Computed values

formula, system, method, remark, result
vacancy on an O site near the interface of SiO2 with polar-face 4H-SiC (structure model 3), "5.2 Å into the amorphous SiO2 from interface 2, the C face, (000-1), of 4H-SiC against SiO2, at a site bonded to 2 Si", HSE, one site in one model; a metastable level; not converged with the cell's size; this method missed its lab check, vertical level above valence band of 4H-SiC (charge +2 to +1) 3.31 eV; relaxation energy after the vertical transition (charge +2 to +1) 2.19 eV; mass-weighted displacement ΔQ between the charge states (+2/+1) 4.3 amu^½ Å
Si vacancy near the Al2O3/4H-SiC(0001) interface, "4.0 Å into the 4H-SiC from interface 2, the C face, (000-1), of 4H-SiC against Al2O3, at a site bonded to 4 C", HSE, one site in one model; a metastable level; the defect moves or rebonds away from this site; this method missed its lab check; includes rebonding, vertical level above valence band of 4H-SiC (charge +2 to +1) 1.76 eV; relaxation energy after the vertical transition (charge +2 to +1) 0.40 eV; vertical level above valence band of 4H-SiC (charge +1 to +2) 0.87 eV; relaxation energy after the vertical transition (charge +1 to +2) 0.49 eV; mass-weighted displacement ΔQ between the charge states (+2/+1) 2.6 amu^½ Å